Computed values

At the transition-state theory on HSE06-D3(BJ)//r2SCAN+rVV10 level, the reaction [C2H3O2]* + Ru(EtCp)(NC4H4) → EtCp* + [C2H3O2]Ru(NC4H4) (Ru(EtCp)(NC4H4) = (ethylcyclopentadienyl)(pyrrolyl)ruthenium) at a full inhibitor layer of acetic acid (bound by AcOH + OH* → C2H3O2* + H2O; 3.4 per nm²), less one molecule per cell, on a-SiO₂ (4.1 OH/nm²) (1.45 nm² supercell, gas pressure 10 Pa) (remark: not checked against measurements; from a constrained structure, not a true saddle; one patch of a glass that a learned potential made; the slab has a lower form; with estimated vibrations) shows a log10 of the surface reaction rate constant relative to the adsorbed state, k in s⁻¹, T = 250 °C of -24.7.
At the transition-state theory on optB88-vdW//r2SCAN+rVV10 level, the reaction O-H* + Ru(EtCp)2 → O-Ru(EtCp)* + EtCpH (Ru(EtCp)2 = bis(ethylcyclopentadienyl)ruthenium) on wurtzite CoO(0001) with 5.7 bridging OH per nm² (a model of cobalt's native oxide) (1.40 nm² cell, gas at 10 Pa) (remark: r2SCAN+rVV10 missed its lab check on sticking probabilities; this method nearly closes the oxide's gap) shows a log10 of the surface reaction rate constant relative to the adsorbed state, k in s⁻¹, T = 250 °C of -2.6.
At the transition-state theory on rev-vdW-DF2//r2SCAN+rVV10 level, the reaction O-H* + Ru(EtCp)(NC4H4) → O-Ru(NC4H4)* + EtCpH (Ru(EtCp)(NC4H4) = (ethylcyclopentadienyl)(pyrrolyl)ruthenium) on TiN(111) + 1 ML O (next-layer N sites) + 1/3 ML H (on O) (0.93 nm² supercell, gas pressure 10 Pa) (remark: this method missed its lab check on sticking probabilities; the path was followed in a higher electronic state; with estimated vibrations) shows a log10 of the surface reaction rate constant relative to the adsorbed state, k in s⁻¹, T = 250 °C of -9.7.
At the transition-state theory on HSE06-D3(BJ)//r2SCAN+rVV10 level, the reaction [C5H7O2]* + Mo(NtBu)2(NMe2)2 → NMe2* + [C5H7O2]Mo(NtBu)2(NMe2) (Mo(NtBu)2(NMe2)2 = bis(tert-butylimido)bis(dimethylamido)molybdenum) at a full inhibitor layer of acetylacetone (enol) (bound by Hacac + NH2* → C5H7O2* + NH3; 3.4 per nm²), less one molecule per cell, on a-Si₃N₄ with 4.3 NH₂/nm² and 4.3 NH/nm² (1.16 nm² supercell, gas pressure 10 Pa) (remark: not checked against measurements; crowded by its periodic images; from a constrained structure, not a true saddle; its edge-sharing tetrahedra may be unusually reactive; one patch of a glass that a learned potential made; the slab has a lower form; with estimated vibrations) shows a log10 of the surface reaction rate constant relative to the adsorbed state, k in s⁻¹, T = 250 °C of -35.4.
According to transition-state theory on ωB97M-V//r2SCAN+rVV10, the reaction Mo(CO)6 → Mo(CO)5* + CO at a full inhibitor layer of methanethiol (bound by MeSH + OH* → CH3S* + H2O; 4.5 per nm²) on a-Al₂O₃ (7.2 OH/nm²) (1.11 nm² supercell, gas pressure 10 Pa) (remark: not checked against measurements; from a constrained structure, not a true saddle; one patch of a glass that a learned potential made; the slab has a lower form; with estimated vibrations) has a log10 of the surface reaction rate constant relative to the adsorbed state, k in s⁻¹, T = 250 °C of -14.9.
At the transition-state theory on optB88-vdW//r2SCAN+rVV10 level, the reaction Ru(tmm)(CO)3 → Ru(tmm)(CO)2* + CO (Ru(tmm)(CO)3 = tricarbonyl(trimethylenemethane)ruthenium) at a full inhibitor layer of aniline (bound by aniline + OH* → C6H6N* + H2O; 3.9 per nm²) on amorphous Ta2O5 with 4.7 OH per nm² (1.27 nm² cell, gas at 10 Pa) (remark: not checked against measurements; from a constrained structure, not a true saddle; one patch of a glass that a learned potential made; the slab has a lower form; with estimated vibrations) shows a log10 of the surface reaction rate constant relative to the adsorbed state, k in s⁻¹, T = 250 °C of -27.4.
According to transition-state theory on rev-vdW-DF2//r2SCAN+rVV10, the reaction MoCl5 → MoCl4* + Cl* at a full inhibitor layer of acetylacetone (enol) (bound by Hacac + OH* → C5H7O2* + H2O; 3.0 per nm²) on hydroxylated monoclinic ZrO₂ (1̄11) surface with a bridging OH density of 4.5 nm⁻² (1.33 nm² supercell, gas pressure 10 Pa) (remark: not checked against measurements; an unconfirmed saddle; the adsorbed precursor is ionized, so this holds only at about one per cell; with estimated vibrations) has a log10 of the surface reaction rate constant relative to the adsorbed state, k in s⁻¹, T = 400 °C of 3.6.
At the transition-state theory on ωB97M-V//r2SCAN+rVV10 level, the reaction Ru(tmm)(CO)3 → C7H5O3Ru* + H* (by C-H scission; Ru(tmm)(CO)3 = tricarbonyl(trimethylenemethane)ruthenium) on model native oxide of W: a-WO₃, 4.1 OH nm⁻² (1.46 nm² supercell, gas pressure 10 Pa) (remark: r2SCAN+rVV10 missed its lab check on sticking probabilities; one patch of a glass that a learned potential made; with estimated vibrations) shows a log10 of the surface reaction rate constant relative to the adsorbed state, k in s⁻¹, T = 250 °C of -6.4.
According to transition-state theory on rev-vdW-DF2//r2SCAN+rVV10, the reaction O-H* + Ru(tmm)(CO)3 → O-Ru(CO)3(tmm·H)* (Ru(tmm)(CO)3 = tricarbonyl(trimethylenemethane)ruthenium) at a full inhibitor layer of (dimethylamino)trimethylsilane (bound by SiMe3(NMe2) + H* → SiC3H9* + C2H7N; 3.4 per nm²), less one molecule per cell, on amorphous InGaZnO4 with 6.9 OH per nm² (1.16 nm² cell, gas at 10 Pa) (remark: not checked against measurements; from a constrained structure, not a true saddle; one patch of a glass that a learned potential made; the slab has a lower form; the true top may be higher; with estimated vibrations) has a log10 of the surface reaction rate constant relative to the adsorbed state, k in s⁻¹, T = 250 °C of -6.5.
At the transition-state theory on rev-vdW-DF2//r2SCAN+rVV10 level, the reaction Hf(NMe2)4 → HfC8H24N4(H)* (in which the surface's O-H bond parts, with what it took from the surface in brackets; Hf(NMe2)4 = tetrakis(dimethylamido)hafnium) at a full inhibitor layer of bis(dimethylamino)dimethylsilane (bound by SiMe2(NMe2)2 + H* → SiC4H12N* + C2H7N; 1.7 per nm²), less one molecule per cell, on a-HfO₂ (6.7 OH/nm²) (1.19 nm² supercell, gas pressure 10 Pa) (remark: not checked against measurements; one patch of a glass that a learned potential made; other bonds change too; with estimated vibrations) shows a log10 of the surface reaction rate constant relative to the adsorbed state, k in s⁻¹, T = 250 °C of 8.6.
At the transition-state theory on optB88-vdW//r2SCAN+rVV10 level, the reaction AlEt3 → AlEt2* + Et* (AlEt3 = triethylaluminium) at a full inhibitor layer of (dimethylamino)trimethylsilane (bound by SiMe3(NMe2) → SiC5H14N* + ½ H2; 2.0 per nm²), less one molecule per cell, on Mo (110), bare (1.54 nm² supercell, gas pressure 10 Pa) (remark: not checked against measurements; with estimated vibrations) shows a log10 of the surface reaction rate constant relative to the adsorbed state, k in s⁻¹, T = 250 °C of 10.1.
According to transition-state theory on rev-vdW-DF2//r2SCAN+rVV10, the reaction Mo(NMe2)4 → Mo(NMe2)3* + NMe2* (Mo(NMe2)4 = tetrakis(dimethylamido)molybdenum) at a full inhibitor layer of butanethiol (bound by BuSH → C4H9* + S* + ½ H2; 2.7 per nm²) on W (110), bare (1.48 nm² supercell, gas pressure 10 Pa) (remark: not checked against measurements; an unconfirmed saddle; the inhibitors move aside, over an unknown barrier; with estimated vibrations) has a log10 of the surface reaction rate constant relative to the adsorbed state, k in s⁻¹, T = 250 °C of -7.1.
At the transition-state theory on rev-vdW-DF2//r2SCAN+rVV10 level, the reaction O-H* + MoOCl4 → O-MoCl4(OH)* on amorphous MoO3 with 4.1 OH per nm² (a model of molybdenum's native oxide) (1.46 nm² cell, gas at 10 Pa) (remark: this method missed its lab check on sticking probabilities; an upper limit; from a constrained structure, not a true saddle; one patch of a glass that a learned potential made; with estimated vibrations) shows a log10 of the surface reaction rate constant relative to the adsorbed state, k in s⁻¹, T = 250 °C of 1.5.
At the transition-state theory on rev-vdW-DF2//r2SCAN+rVV10 level, the reaction [C6H13S]* + HfCp(NMe2)3 → NMe2* + [C6H13S]Hf(C5H5)(NMe2)2 (HfCp(NMe2)3 = (cyclopentadienyl)tris(dimethylamido)hafnium) at a full inhibitor layer of hexanethiol (bound by HexSH → C6H13S* + ½ H2; 6.1 per nm²), less one molecule per cell, on Cu (111), bare (1.48 nm² supercell, gas pressure 10 Pa) (remark: not checked against measurements; a lower path may exist; a surface atom is drawn up, over an unknown barrier; an inhibitor lifts off the surface, over an unknown barrier; from a constrained structure, not a true saddle; with estimated vibrations) shows a log10 of the surface reaction rate constant relative to the adsorbed state, k in s⁻¹, T = 250 °C of -43.1.
At the transition-state theory on ωB97M-V//r2SCAN+rVV10 level, the reaction Si-H* + AsH3 → Si-AsH2* + H2 on H-passivated Si(100)-2×1 with each dimer atom bonded to one H (1.18 nm² supercell, gas pressure 10 Pa) (remark: r2SCAN+rVV10 missed its lab check on sticking probabilities; with estimated vibrations) shows a log10 of the surface reaction rate constant relative to the adsorbed state, k in s⁻¹, T = 250 °C of -10.9.
According to transition-state theory on rev-vdW-DF2//r2SCAN+rVV10, the reaction butanal → butanal* (bound by its C and its O) on a-TiO₂ (4.1 OH/nm²) (1.46 nm² supercell, gas pressure 10 Pa) (remark: this method missed its lab check on sticking probabilities; one patch of a glass that a learned potential made; with estimated vibrations) has a log10 of the surface reaction rate constant relative to the adsorbed state, k in s⁻¹, T = 250 °C of 8.1.